Simulation summary

We ran PBE on ErCo3Si2 (Imma) and found that its unit cell dimension a is 6.869 Å, its lattice constant b is 9.001 Å and its unit cell dimension c is 5.216 Å.

When NiAs-type PtSn (P63/mmc) (+2% uniaxial strain along [1-100], other dimensions held) is calculated with MACE-MPA-0 (machine-learned potential), the energy difference ΔE with respect to the unstrained lattice is 3.969 meV/atom and the uniaxial stress (tension positive) is 2.996 GPa.

We ran PBEsol on MnSnNP (P3m1, no. 156) (+0.5% uniaxial strain along [1-100]) and found that its theoretical band gap is 0.00 eV.

We ran PBE on CuAl$_{3}$ (Cmmm, no. 65) and found that its mean atomic volume is 15.1 Å³ per atom.

We ran LAK on 2H-AlP and found that its bulk modulus is 90 GPa. In experiments on AlP (F-43m), the bulk modulus is 95 GPa.

We ran PBE on La$_{2}$CoNi (R3m, no. 160) (at 2 GPa) and found that its mean atomic volume is 24.6 Å³ per atom.

We ran PBE on ordered Ge$_{0.5}$Si$_{2.5}$N$_{4}$ (I$\bar{4}$, no. 82) (+1% biaxial strain in the (110) plane) and found that its unit cell dimension c is 6.650 Å, its mass density is 3.784 g/cc, its avg. NN distance r$_{NN}$ is 1.764 Å, its shortest center-to-vertex distance in the Si coordination polyhedron is 1.742 Å, its longest Si–X distance (X = first-shell neighbor) is 1.784 Å and its lattice strain perpendicular to the (110) planes is -0.550 %.

When Fe$_{6}$Al$_{2}$C (P4/mmm, no. 123) is calculated with PBE, the DOS near E$_{F}$ (about ±0.2 eV) is 0.741 states/eV per atom, the DOS spin polarization near E$_{F}$ is -64.96 % and the max. atomic spin moment m$_{s}$ is 2.287 μB.